1. AlGa₅Ti₉ [Cm, No. 8]: N12 (remark: doubtful: it includes the strain energy of another functional's geometry) formation energy referenced to the R3̄m phases of Ti₃Al₂ and Ti₃Ga₂ 2.148 meV/atom